Task: estimate the r2SCAN result for a neutral Cu vacancy in Na2Cu2TeO6 (space group C2/m) (33-atom cell).
Answer: calculated width of the largest electronic gap close to E_F 0.936 eV and calculated energy separation between the highest filled and lowest empty states 0.000 eV

Task: estimate the PBE+D3 result for ZnAl(11-20) surface (space group R-3m) (d_slab = 5.7 Å) (remark: doubtful: it includes the strain energy of another functional's geometry).
Answer: E_surf 1.2 J/m²

Task: estimate the HSE06@PBE result for AlInGa4P4As2(010) surface (space group Cm) (d_slab = 5.9 Å).
Answer: CBM depth below vacuum 4.9 eV

Q: What does AM05 give for the neutral point defect V_Y (3-fold site) in Sr2Y2CP2 (space group P-6m2) (28-atom supercell)?
A: The density of electronic states g(E) within roughly 0.4 eV on either side of the Fermi level is 0.362 states/eV per atom.

Q: What does SevenNet-0 (machine-learned potential) give for Zr4AlPb (space group P-6m2)?
A: The Hill-averaged shear modulus G_H is 16.43 GPa, the VRH Young's modulus is 46.51 GPa, the c11 is 119.8 GPa, the c12 is 101.4 GPa, the c13 is 53.00 GPa and the c33 is 169.4 GPa.

Task: estimate the PBEsol result for the (001) surface of YNbO4 (space group P2/c) (10.5 Å film).
Answer: IP 7.2 eV

Q: What does PBE give for Al4PSbAs2 (space group Cm)?
A: The Vickers hardness (empirical model) is 5.710 GPa, the longitudinal wave velocity of the polycrystalline aggregate is 5.735 km/s, the transverse sound velocity v_t of the polycrystalline aggregate is 3.288 km/s and the Debye temperature (elastic) is 375.1 K.

Task: estimate the LDA result for MgPbO2 (space group P4mm) (remark: doubtful: it includes the strain energy of another functional's geometry).
Answer: formation energy per atom -1.9 eV atom⁻¹

Q: What does PBE give for a (100) film of FeCoNi (about 12 Å thick ({0001} on the underlying hexagonal axes), with Pt for the outermost Co)?
A: The density of electronic states g(E) within roughly 0.2 eV on either side of the Fermi level is 1.056 states/eV per atom, the spin polarization around the Fermi energy is -18.61 % and the maximum site-projected spin moment is 2.367 μB.

Task: estimate the vdW-DF-cx result for the (11-20) surface of KO3Br (space group R3m) (12.1 Å film).
Answer: calculated direct band gap 4.199 eV

Q: What does PBE give for gamma′-Fe4C?
A: The volume is 11 Å³ per atom.

Task: estimate the PBEsol result for Hf2PtNiSn2(11-20) surface (space group R3m) (d_slab = 6.6 Å).
Answer: E_surf 2.0 J/m²

Task: estimate the WC result for the point defect Te_P (next to 4 In) in In4AlP5 (space group I-4) (substituted fraction x = 1/15) (remark: doubtful: it includes the strain energy of another functional's geometry).
Answer: substitution energy E_sub 1.0 eV

Task: estimate the LDA result for a 2D form of CdZnCl4 (space group C2/m) (layer number N = 1).
Answer: IP 8.1 eV

Task: estimate the HSEsol result for the point defect Sb_W (site 2 of 2) in W2Mo2S7Se (space group Cm) (substituted fraction x = 1/4).
Answer: calculated width of the largest electronic gap close to E_F 0.274 eV and calculated energy separation between the highest filled and lowest empty states 0.000 eV

Q: What does WC give for the point defect C_N in willemite-II silicon nitride (substituted fraction x = 1/16) (remark: doubtful: it includes the strain energy of another functional's geometry)?
A: The substitution energy E_sub is 3.3 eV.

Q: What does PBE+D3(BJ) give for RbLuSe2(11-20) surface (space group R-3m) (d_slab = 6.2 Å)?
A: The IP is 3.9 eV.

Q: What does PBE give for the neutral point defect V_Ga (site 2 of 3) in Ga3AlAs2Sb2 (space group Pmm2) (supercell size: 32 atoms, reference: pure elements)?
A: The defect formation enthalpy ΔH_f is 2.3 eV.

Task: estimate the r2SCAN result for MoRu(11-20) surface (space group P-6m2) (d_slab = 8.2 Å).
Answer: density of electronic states g(E) within roughly 0.2 eV on either side of the Fermi level 0.891 states/eV per atom

Task: estimate the MACE-MPA-0 (machine-learned potential) result for the (11-20) surface of AlCu2InO4 (space group P-3m1) (4.7 Å film).
Answer: E_surf 0.9 J/m²

Task: estimate the PBEsol result for the (0001) surface of Mg2Pt3O8 (space group R-3m) (9.7 Å film).
Answer: CBM depth below vacuum 5.4 eV

Task: estimate the HSEsol result for β-stannous fluoride(001) surface (space group P212121) (d_slab = 12.3 Å).
Answer: calculated bandgap energy 4.4 eV

When PdAsP (phase not stated) is measured, the band gap is 0.45 eV.
Task: estimate the GW (G₀W₀@PBE) result for PdAsP (space group Cc).
Answer: calculated bandgap energy 0.8 eV

Q: What does PBE give for the neutral point defect Li_I in α-lithium iodate (supercell size: 30 atoms, reference: pure elements)?
A: The defect formation enthalpy ΔH_f is 3.0 eV.